Computed values

Within HSE06, W on Mo's site in a stack of monoclinic HfO2(010) between Mo(110) electrodes with 5.6 more O per nm² (at interface 1, in the electrode monolayer next to the oxide, with 9 Mo–defect and 2 O–defect bonds, 9.4×10¹³ cm⁻²) (remark: one site in one model; only its sign was checked against measurements) is found to have a shift of the electron barrier (positive if the effective work function rises) of -0.03 eV.